First-principles data

At the r2SCAN+D3(BJ)+SOC level, Cd<sub>4</sub>HgSeTe<sub>4</sub> (space group #8) (remark: doubtful: it includes the strain energy of another functional's geometry) shows a heat of formation of -0.5 eV/atom.